DFT results

formula, space group, case, method, "closest carbon–tellurium distance, charge state +1 [Å]", C dopant offset from the lattice site at q = +1 [Å], "closest carbon–tellurium distance, charge state 0 [Å]", C dopant offset from the lattice site at q = 0 [Å], "closest carbon–tellurium distance, charge state -1 [Å]", C dopant offset from the lattice site at q = -1 [Å]
monoclinic BiSbTe3, "P2/m, #10", "Bi-site C (C_Bi), alloy with an ordered atomic arrangement", r²SCAN+rVV10, 2.07, 1.31, 2.09, 1.32, 2.24, 0.57